DFT results

Crystal & Symmetry & Case & Functional & Remark & Result \\
\hline
AuGe$_{2}$PtZn$_{2}$ & R3m, #160 & Si$_{Ge}$ center (next to 1 Au, 3 Pt and 6 Zn), site fraction 1/8 & DFT-PBEsol & - & density of electronic states g(E) within roughly 0.4 eV on either side of the Fermi level 0.369 states/eV per atom \\
RuRhAl & I4mm & - & SCAN & - & density of electronic states g(E) within roughly 0.4 eV on either side of the Fermi level 1.175 states/eV per atom \\
Te$_{2}$W & - & Nb$_{W}$ center in a sheet, 25% Nb-doped & DFT-PBE & - & density of electronic states g(E) within roughly 0.4 eV on either side of the Fermi level 0.294 states/eV per atom \\
Co$_{3}$Cu & P$\bar{6}$m2, #187 & Ni$_{Co}$ center (next to 12 Co), 16.7% Ni-doped & DFT (r2SCAN) & - & density of electronic states g(E) within roughly 0.4 eV on either side of the Fermi level 0.845 states/eV per atom; electron spin polarization in an energy window around E$_{F}$ -66.89 %; cell spin magnetic moment 9.679 μB; largest on-site spin moment 1.957 μB \\
Y2AsBr3 & P4/mmm & - & PBE+rVV10L & - & density of electronic states g(E) within roughly 0.4 eV on either side of the Fermi level 0.241 states/eV per atom \\
Ag$_{8}$K$_{2}$Se$_{3}$Te$_{3}$ & Pmm2, #25 & Ba$_{K}$ center (19-fold site), site fraction 1/4 & WC & - & density of electronic states g(E) within roughly 0.4 eV on either side of the Fermi level 0.290 states/eV per atom \\
ordered Hf$_{0.4}$Ti$_{0.6}$N & C2/m, #12 & C$_{N}$ center (site 1 of 3), site fraction 1/15 & AM05 & - & density of electronic states g(E) within roughly 0.4 eV on either side of the Fermi level 0.371 states/eV per atom \\
Co$_{3}$Fe & Pm$\bar{3}$m, #221 & neutral Vac$_{Fe}$ center, 32 atoms/cell & DFT-PBEsol & - & density of electronic states g(E) within roughly 0.4 eV on either side of the Fermi level 1.214 states/eV per atom; electron spin polarization in an energy window around E$_{F}$ -46.55 %; cell spin magnetic moment 56.15 μB; largest on-site spin moment 2.551 μB \\
Ti3CoNi2GeSi2 & Pm & - & DFT-PBEsol & - & density of electronic states g(E) within roughly 0.4 eV on either side of the Fermi level 0.731 states/eV per atom; ΔE$_{mix}$ vs. P$\bar{6}$ Ti$_{3}$Co$_{3}$GeSi$_{2}$ and P$\bar{6}$ Ti$_{3}$Ni$_{3}$GeSi$_{2}$ 4.192 meV/atom \\
ordered Hf$_{0.5}$Ti$_{0.5}$Se$_{2}$ & P$\bar{3}$m1, #164 & neutral O$_{i}$ center, 24 atoms/cell & rev-vdW-DF2 & - & density of electronic states g(E) within roughly 0.4 eV on either side of the Fermi level 0.294 states/eV per atom \\
ordered Si$_{0.5}$Sn$_{0.5}$ & Ama2, #40 & Al$_{Si}$ center (3-fold site), site fraction 1/16 & DFT-PBE & - & density of electronic states g(E) within roughly 0.4 eV on either side of the Fermi level 0.390 states/eV per atom \\
As$_{2}$Sc$_{2}$Se$_{2}$Zr & Pmmm, #47 & Sn$_{Sc}$ center (next to 4 As and 2 Se), 12.5% Sn doping, +4.5% biaxial strain in the (010) plane ({001} in the parent tetragonal cell) & DFT (r2SCAN) & - & density of electronic states g(E) within roughly 0.4 eV on either side of the Fermi level 0.424 states/eV per atom \\
CHf$_{3}$N$_{2}$ & P$\bar{3}$m1, #164 & - & vdW-DF-C09 & - & density of electronic states g(E) within roughly 0.4 eV on either side of the Fermi level 0.277 states/eV per atom \\
CaPd5 & P6/mmm & - & DFT (r2SCAN) & - & density of electronic states g(E) within roughly 0.4 eV on either side of the Fermi level 0.778 states/eV per atom \\
O$_{6}$Sr$_{2}$TaTi & P4/mmm, #123 & neutral Vac$_{Sr}$ center, 30 atoms/cell & DFT-PBE & - & density of electronic states g(E) within roughly 0.4 eV on either side of the Fermi level 0.139 states/eV per atom \\
C$_{2}$SiTa & P3m1, #156 & P$_{C}$ center (next to 1 Si and 3 Ta), site fraction 1/16 & DFT-PBEsol & - & density of electronic states g(E) within roughly 0.4 eV on either side of the Fermi level 0.272 states/eV per atom \\
CHf$_{2}$In MAX phase & - & Hg$_{In}$ center, site fraction 1/8 & rev-vdW-DF2 & - & density of electronic states g(E) within roughly 0.4 eV on either side of the Fermi level 0.297 states/eV per atom \\
CoNiAl2 & P21 & - & DFT-PBEsol & - & density of electronic states g(E) within roughly 0.4 eV on either side of the Fermi level 0.698 states/eV per atom \\
Si4CGe3 & R3m & Co substituting for Si (next to 1 C), 1 in 16 & DFT (r2SCAN) & - & density of electronic states g(E) within roughly 0.4 eV on either side of the Fermi level 0.147 states/eV per atom \\
rutile VO2 & P42/mnm & Ta substituting for V, under +1.6% of biaxial strain in the (001) plane, 1 in 8 & DFT-PBEsol & - & density of electronic states g(E) within roughly 0.4 eV on either side of the Fermi level 0.470 states/eV per atom; electron spin polarization in an energy window around E$_{F}$ 73.99 %; cell spin magnetic moment 7.958 μB; largest on-site spin moment 1.207 μB \\
MgAg3 & Cmmm & - & DFT-PBE & - & density of electronic states g(E) within roughly 0.4 eV on either side of the Fermi level 0.289 states/eV per atom \\
Al$_{2}$Cu & P$\bar{3}$m1, #164 & neutral Vac$_{Al}$ center, in-plane biaxial strain of +2%, (0001) orientation (pseudocubic {111}), 27-atom simulation cell & SCAN & doubtful & density of electronic states g(E) within roughly 0.4 eV on either side of the Fermi level 0.342 states/eV per atom \\
CaN$_{2}$ & I4/mmm, #139 & C$_{N}$ center, 25% C-doped & DFT-PBEsol & - & density of electronic states g(E) within roughly 0.4 eV on either side of the Fermi level 0.352 states/eV per atom \\
alpha-ThSi2-type LaSi$_{2}$ & - & Ge$_{Si}$ center, site fraction 1/20 & DFT-PBE & - & density of electronic states g(E) within roughly 0.4 eV on either side of the Fermi level 0.496 states/eV per atom \\
Ge$_{3}$IrLa & I4mm, #107 & - & DFT-PBEsol & - & density of electronic states g(E) within roughly 0.4 eV on either side of the Fermi level 0.308 states/eV per atom \\
CFe$_{8}$N & Fm$\bar{3}$m, #225 & neutral Vac$_{N}$ center, 40 atoms/cell & DFT-PBE & - & density of electronic states g(E) within roughly 0.4 eV on either side of the Fermi level 1.068 states/eV per atom; electron spin polarization in an energy window around E$_{F}$ -41.78 %; cell spin magnetic moment 72.87 μB; largest on-site spin moment 3.011 μB \\
AuGe$_{4}$Pd$_{3}$Sr$_{2}$ & C222, #21 & - & vdW-DF-cx & - & density of electronic states g(E) within roughly 0.4 eV on either side of the Fermi level 0.491 states/eV per atom \\
HfO$_{8}$TiW$_{2}$ & Cmmm, #65 & - & DFT-PBEsol & - & density of electronic states g(E) within roughly 0.4 eV on either side of the Fermi level 0.407 states/eV per atom; G$_{Hill}$ 107.0 GPa; VRH-averaged elastic modulus E 282.5 GPa; Poisson's ratio (Voigt–Reuss–Hill average) 0.321; polycrystalline longitudinal sound velocity 6.760 km s⁻¹; transverse sound velocity v$_{t}$ of the polycrystalline aggregate 3.473 km s⁻¹ \\
BInP$_{2}$ & P3m1, #156 & neutral Vac$_{P}$ center (4-fold site), 36 atoms/cell & DFT-PBEsol & - & density of electronic states g(E) within roughly 0.4 eV on either side of the Fermi level 0.164 states/eV per atom \\
ordered In$_{0.5}$Ga$_{0.5}$Te & R$\bar{3}$m, #166 & neutral Vac$_{Ga}$ center, 28 atoms/cell & DFT (r2SCAN) & - & density of electronic states g(E) within roughly 0.4 eV on either side of the Fermi level 0.355 states/eV per atom \\
AgAl & P$\bar{6}$m2, #187 & Si$_{Al}$ center, 5.56% Si-doped, under -0.8% (0001) epitaxial strain & PBE+D4 & - & density of electronic states g(E) within roughly 0.4 eV on either side of the Fermi level 0.254 states/eV per atom \\
NbW3S8 & Pmm2 & As substituting for S (site 3 of 4), 1 in 16 & DFT (LDA) & doubtful & density of electronic states g(E) within roughly 0.4 eV on either side of the Fermi level 0.343 states/eV per atom \\